Computed values

- NiAuTe4 (P2/m): GGA-PBEsol volume 23.8 Å³/atom
- ScSrSb (P4/nmm), Sc-site Hf, 1/8 substitution: GGA-PBEsol lattice constant a 4.507 Å, lattice constant c 8.565 Å, mean distance from the doped site to its 8 nearest neighbours 3.065 Å, change in volume per atom -0.447 %
- LaTl5Te4 (C2/m), (010) surface, 4.6 Å film: HSE theoretical smallest direct gap 1.993 eV
- VHf₂CN₂ (P3m1): GGA-PBEsol (remark: without LO-TO splitting) highest zone-center phonon frequency 647 cm-1
- SrHOBr (P6₃mc), (112̄0) surface, slab thickness = 8.3 Å: HISS theoretical smallest direct gap 6.010 eV
- GaZn₈Ag₂ (C2/m), (100) surface, slab thickness = 6.7 Å: HSE density of states within about 0.2 eV of the Fermi level 0.236 states/eV per atom
- Ca₂RbCs₃H₈ (Amm2): HSE hole mass (harmonic mean over directions) 1.196 m_e, energy of mixing from Cs2CaH4 and Rb2CaH4 in the I4/mmm structure 2.336 meV/atom
- ZnBeGe₂As₄ (I4̄), (100) surface, slab thickness = 8.3 Å: HSE ionization energy 5.30 eV
- In₂Fe₈Zr₅Hf (C2/m): r²SCAN density 8.896 g/cm³, mean distance to the nearest neighbour 2.657 Å, lattice constant a 14.66 Å, lattice constant b 4.424 Å, lattice constant c 7.663 Å, β of the conventional cell 100.0 °
- Ni₂PdPt, slab model of the (112̄0) surface, thickness t ≈ 8 Å: GGA-PBEsol density of states within about 0.2 eV of the Fermi level 1.635 states/eV per atom, spin polarisation near the Fermi level -66.26 %, largest spin moment on one atom 0.926 μB
- full-Heusler SnCo₂Mn, Mn-site In, 1/8 substitution: SevenNet-l3i5 (machine-learned potential) substitution energy 1.51 eV
- TiZrSr₂O₆ (I4/m): MACE-MPA-0 (machine-learned potential) volume 13.3 Å³/atom
- NbVGe2Sb2 (P4mm), Sc substituting for Nb, 1 in 4: PET-MAD-S 1.6 (machine-learned potential) substitution energy -0.56 eV
- MgHgZnTe3 (Cm), (010) surface, 8.9 Å film: SevenNet-0 (machine-learned potential) surface energy 0.19 J/m2
- BaAg (Pnma), (010) surface, 4.9 Å film: r²SCAN mean distance to the nearest neighbour 3.037 Å, distance between the film's outermost nuclei 2.729 Å, shortest distance between two atoms 2.739 Å
- Ti₄N₅ (I4/m), Ti-site vanadium, 1/16 substitution: GGA-PBEsol density of states within about 0.4 eV of the Fermi level 0.256 states/eV per atom
- sodium trifluorocuprate (Pnma), (001) surface, slab thickness = 8.1 Å: HSE12s ionization energy 8.74 eV
- Zn₂CdTe₃ (C222₁), Zn-site Ga (site 2 of 2), 1/8 substitution: r2SCAN+D3(BJ) substitution energy 1.19 eV
- Pd₂Cr₂C (R3̄m), (101̄1) surface, slab thickness = 4.8 Å: r²SCAN (remark: doubtful) net magnetic moment 0.35 μB/atom
- Hg₃CdMgTe₅ (Imm2): PET-OMAD-S (machine-learned potential) formation energy -0.31 eV/atom
- SnRuLa (C2/m), (001) surface, slab thickness = 9.9 Å: BLYP (remark: doubtful: it includes the strain energy of another functional's geometry) surface energy 0.57 J/m2
- Al4Zr2C5 (C2/m), Pb substituting for Al (site 1 of 2), 1 in 12: SG4 density of states within about 0.4 eV of the Fermi level 0.125 states/eV per atom
- Chevrel-phase Mo₃Te₄, Te-site Br (3-fold site), 1/16 substitution: r²SCAN theoretical widest gap near the Fermi level 0.909 eV, theoretical gap between filled and empty levels 0.000 eV; vs observed: undoped Mo3Te4 (hR15, R-3): band gap = 0 eV (a metal, no gap)
- IrFeRuSi (F4̄3m): HSE density of states within about 0.4 eV of the Fermi level 0.421 states/eV per atom, spin polarisation near the Fermi level -28.55 %, largest spin moment on one atom 3.604 μB